{"formula": "Hf-Nb-Mo compound HfNb2Mo3", "sg": "P4/mmm", "xc": "r2SCAN meta-GGA", "E_form [eV/atom]": -0.1}
{"formula": "BaMn2As2 (barium manganese arsenide)", "sg": "I4/mmm", "xc": "r2SCAN meta-GGA", "E_form [eV/atom]": -1.0}
{"formula": "AmTa2O7 (americium tantalum oxide)", "sg": "C2/m", "xc": "r2SCAN meta-GGA", "E_form [eV/atom]": -3.1}
{"formula": "Br2 Cl4 Cs2 Mn1", "sg": "I4/mmm", "xc": "r2SCAN+U+rVV10", "E_form [eV/atom]": -1.6}
{"formula": "Y-Ag compound Y4Ag3", "sg": "I4/mmm", "xc": "r2SCAN meta-GGA", "E_form [eV/atom]": -0.2}
{"formula": "TlZnPdF6", "sg": "Imma", "xc": "r2SCAN meta-GGA", "E_form [eV/atom]": -2.0}
{"formula": "Ni5Rh6Cu", "sg": "Immm", "xc": "r2SCAN meta-GGA", "E_form [eV/atom]": 0.1}
{"formula": "Cs2CaPuCl6 (cesium calcium plutonium chloride)", "sg": "Fm-3m", "xc": "r2SCAN+U", "E_form [eV/atom]": -2.4}
{"formula": "Ta-Nb-Bi compound TaNb6Bi", "sg": "Pm-3", "xc": "r2SCAN meta-GGA", "E_form [eV/atom]": 0.0}
{"formula": "At4 Mg1 Pb1", "sg": "C2/m", "xc": "r2SCAN+rVV10", "E_form [eV/atom]": -0.7}
{"formula": "TaVSi (tantalum vanadium silicide)", "sg": "P4/nmm", "xc": "r2SCAN meta-GGA", "E_form [eV/atom]": -0.6}
{"formula": "EuHf2N3 (europium hafnium nitride)", "sg": "P-3m1", "xc": "r2SCAN meta-GGA", "E_form [eV/atom]": -1.8}
{"formula": "Ni7PtAs2 (nickel platinum arsenide)", "sg": "I4/mmm", "xc": "r2SCAN meta-GGA", "E_form [eV/atom]": -0.1}
{"formula": "NdRhH6 (neodymium rhodium hydride)", "sg": "R-3m", "xc": "r2SCAN meta-GGA", "E_form [eV/atom]": -0.5}
{"formula": "Rb2PbZnI6 (rubidium lead zinc iodide)", "sg": "R3", "xc": "r2SCAN+rVV10", "E_form [eV/atom]": -1.0}
{"formula": "LaRuC2 (lanthanum ruthenium carbide)", "sg": "Cmcm", "xc": "r2SCAN meta-GGA", "E_form [eV/atom]": -0.3}
{"formula": "Nb-Ru compound Nb5Ru", "sg": "Cmmm", "xc": "r2SCAN meta-GGA", "E_form [eV/atom]": -0.2}
{"formula": "Co-Ir compound Co5Ir", "sg": "Pmmn", "xc": "r2SCAN meta-GGA", "E_form [eV/atom]": 0.0}
{"formula": "CsNaSr2Cl6 (cesium sodium strontium chloride)", "sg": "R3", "xc": "r2SCAN+rVV10", "E_form [eV/atom]": -2.6}
{"formula": "As5 Se1 Y6", "sg": "C2/m", "xc": "r2SCAN meta-GGA", "E_form [eV/atom]": -1.9}
{"formula": "C8H4Cl2N2", "sg": "C2/c", "xc": "r2SCAN+rVV10", "E_form [eV/atom]": 0.0}
{"formula": "Rb2Tl3PuO6 (rubidium thallium plutonium oxide)", "sg": "C2/m", "xc": "r2SCAN+U", "E_form [eV/atom]": -1.7}
{"formula": "SrZn3Ti4O12 (strontium zinc titanium oxide)", "sg": "Im-3", "xc": "r2SCAN meta-GGA", "E_form [eV/atom]": -2.8}
{"formula": "Ta-Ni-Ga compound TaNi14Ga", "sg": "P4/mmm", "xc": "r2SCAN meta-GGA", "E_form [eV/atom]": -0.1}
{"formula": "Co5PdS8", "sg": "F-43m", "xc": "r2SCAN meta-GGA", "E_form [eV/atom]": -0.5}
{"formula": "LaYSi", "sg": "P4/nmm", "xc": "r2SCAN meta-GGA", "E_form [eV/atom]": -0.6}
{"formula": "Cs2Li3GaS4 (cesium lithium gallium sulfide)", "sg": "Ibam", "xc": "r2SCAN meta-GGA", "E_form [eV/atom]": -1.5}
{"formula": "Hf-Ni-Rh compound HfNi4Rh", "sg": "F-43m", "xc": "r2SCAN meta-GGA", "E_form [eV/atom]": -0.4}
{"formula": "Y2Pd3Si2", "sg": "C2/m", "xc": "r2SCAN meta-GGA", "E_form [eV/atom]": -0.9}
{"formula": "CsGdNiO3 (cesium gadolinium nickel oxide)", "sg": "Cmcm", "xc": "r2SCAN+U", "E_form [eV/atom]": -2.2}
{"formula": "TlInPaCl6", "sg": "P-31c", "xc": "r2SCAN+rVV10", "E_form [eV/atom]": -1.7}
{"formula": "P1 Rb1 Se3 Te1", "sg": "C2/m", "xc": "r2SCAN+rVV10", "E_form [eV/atom]": -0.5}